Computed values

amorphous Al2O3 on amorphous InGa3Zn2O8, Al atom (bonded to 4 O at 1.81 to 1.93 Å and 1 N at 1.84 Å; bonded to the added N; 3.4 Å into the amorphous Al2O3 from the interface) at an O vacancy with added N (charge 0; spin moment 1 μB; 5.2 Å into the amorphous Al2O3 from the interface) in a stack; HSE06 ΔSCF (remark: atoms' shifts narrowly missed their lab check; one small model of the interface; the mean of any spin-split line; includes a wider rearrangement of the stack; the frozen core made Al's shifts 12% off in test molecules); Al 2p BE shift vs. the same atom without the defect -0.82 eV
gas-phase reaction Cu(hfac)(PF3) → Cu(hfac) + PF3, hfac: hexafluoroacetylacetonato; a collision-limit estimate on r2SCAN-D4//PBE0-D3(BJ) (remark: not checked against measurements); common logarithm of an upper bound on the high-pressure-limit rate constant in s⁻¹ at 200 °C -1.0; common logarithm of an upper bound on the high-pressure-limit rate constant in s⁻¹ at 300 °C 2.4